{"formula": "ScPtSi₂", "sg": "Pnma", "xc": "r2SCAN", "electronic density of states at the Fermi level N(EF) [per eV per atom]": 0.37}
{"formula": "LaAuSi", "sg": "Immm", "xc": "r2SCAN", "electronic density of states at the Fermi level N(EF) [per eV per atom]": 0.28}
{"formula": "La8SnGe5", "sg": "I-4", "xc": "r2SCAN", "electronic density of states at the Fermi level N(EF) [per eV per atom]": 0.026}
{"formula": "La₃YSe₄", "sg": "Cmmm", "xc": "r2SCAN+rVV10", "electronic density of states at the Fermi level N(EF) [per eV per atom]": 0.57}
{"formula": "Mg₂PtAg", "sg": "Pmmm", "xc": "r2SCAN", "electronic density of states at the Fermi level N(EF) [per eV per atom]": 0.30}
{"formula": "CoInPaS3", "sg": "Cmcm", "xc": "r2SCAN", "electronic density of states at the Fermi level N(EF) [per eV per atom]": 0.22}
{"formula": "Ti₄CN₂", "sg": "Cmcm", "xc": "r2SCAN", "electronic density of states at the Fermi level N(EF) [per eV per atom]": 0.27}
{"formula": "La₃Cu₆Ga₅", "sg": "Immm", "xc": "r2SCAN", "electronic density of states at the Fermi level N(EF) [per eV per atom]": 0.61}
{"formula": "Ba3Au2Bi2", "sg": "C2/m", "xc": "r2SCAN+rVV10", "electronic density of states at the Fermi level N(EF) [per eV per atom]": 0.48}
{"formula": "Pd₂CuZn₆", "sg": "P6/mmm", "xc": "r2SCAN", "electronic density of states at the Fermi level N(EF) [per eV per atom]": 0.32}
{"formula": "CaPd₄Ga₂Al", "sg": "R3̄m", "xc": "r2SCAN", "electronic density of states at the Fermi level N(EF) [per eV per atom]": 0.39}
{"formula": "Cu2Cr3NbS8", "sg": "C2", "xc": "r2SCAN", "electronic density of states at the Fermi level N(EF) [per eV per atom]": 0.018}
{"formula": "Ca3CuIn3Sn2", "sg": "P-62m", "xc": "r2SCAN", "electronic density of states at the Fermi level N(EF) [per eV per atom]": 0.23}
{"formula": "ordered Mg₀.₈Zn₀.₂Ag", "sg": "P4/mmm", "xc": "r2SCAN", "electronic density of states at the Fermi level N(EF) [per eV per atom]": 0.26}
{"formula": "Pd₁₄GaSn", "sg": "P4/mmm", "xc": "r2SCAN", "electronic density of states at the Fermi level N(EF) [per eV per atom]": 0.87}
{"formula": "Pt3Ga2S2", "sg": "R-3m", "xc": "r2SCAN", "electronic density of states at the Fermi level N(EF) [per eV per atom]": 0.32}
{"formula": "BaCu2As2", "sg": "P4/nmm", "xc": "r2SCAN", "electronic density of states at the Fermi level N(EF) [per eV per atom]": 0.35}
{"formula": "Y₆InAs₂Se₃", "sg": "C2/m", "xc": "r2SCAN+rVV10", "electronic density of states at the Fermi level N(EF) [per eV per atom]": 0.28}
{"formula": "Sr₂AuBi₂", "sg": "C2/m", "xc": "r2SCAN+rVV10", "electronic density of states at the Fermi level N(EF) [per eV per atom]": 0.13}
{"formula": "LaRh₃In₂", "sg": "P6/mmm", "xc": "r2SCAN", "electronic density of states at the Fermi level N(EF) [per eV per atom]": 0.59}
{"formula": "Ba₂NiAgZn₆", "sg": "Fm3̄m", "xc": "r2SCAN", "electronic density of states at the Fermi level N(EF) [per eV per atom]": 0.57}
{"formula": "CuAgAu₄Zn₂", "sg": "R3̄m", "xc": "r2SCAN", "electronic density of states at the Fermi level N(EF) [per eV per atom]": 0.25}
{"formula": "V₂WRh₅", "sg": "Pbam", "xc": "r2SCAN", "electronic density of states at the Fermi level N(EF) [per eV per atom]": 0.66}
{"formula": "Zr₂GaSn", "sg": "P2₁/m", "xc": "r2SCAN", "electronic density of states at the Fermi level N(EF) [per eV per atom]": 0.42}